Computed values

[transition-state theory with Eckart tunneling on ωB97M-V//ωB97X-D3(BJ)] formation of Rh(SiH₂Cl)(PF₃)₂ from RhCl(PF₃)₂ and SiH₂ via gas-phase insertion (remark: this method missed its lab check on rates; in ωB97M-V at 300 °C it's limited by collisions, so only an upper bound; overstated, as the saddle lies below the reactants; may be far slower at low pressure): log10 of the reaction efficiency k/k_coll at 100 °C in the high-pressure limit = 0.0, log10 of the reaction efficiency k/k_coll at 200 °C in the high-pressure limit = 0.0, log10 of the reaction efficiency k/k_coll at 300 °C in the high-pressure limit = 0.0, log10 of the reaction efficiency k/k_coll at 400 °C in the high-pressure limit = 0.0